Simulation summary

At the rev-vdW-DF2 on r²SCAN+rVV10 geometries level, the reaction Si-O + H2O → Si-OH + H-O of one molecule with one Si-O bond in amorphous SiO2 of low density (at one 1.61 Å bond picked as typical, with the attacked Si bonded to 4 O, and the leaving O to 2 Si at an angle of 146° to the bond) (remark: barely checked against measurements; the glass is a bond-switching model; probably about 0.2 eV too low, to judge by coupled cluster on molecules) shows a reaction barrier measured from the free molecule and the empty glass of 1.13 eV and an E_act with respect to the molecule's most favorable state next to the bond of 1.50 eV.